Simulation summary

formula, space group, case, theory, remark, [010] migration barrier ΔE_mig without zero-point vibrational energy (ZPVE) [eV], ZPE-corrected diffusion barrier along [010] [eV]
IrSi, Pnma, "phosphorus diffusing interstitially, stable configuration: substitutional P on the Si sublattice plus the ejected Si atom", DFT (r2SCAN), "not checked against measurements; the lowest interstitial has a host atom off its site, which may take a high barrier to reach; in the undisturbed crystal it would dissolve less, bind to vacancies more strongly and perhaps move faster; one hop wasn't confirmed by a DFT saddle, so a barrier may be higher", 1.33, 1.31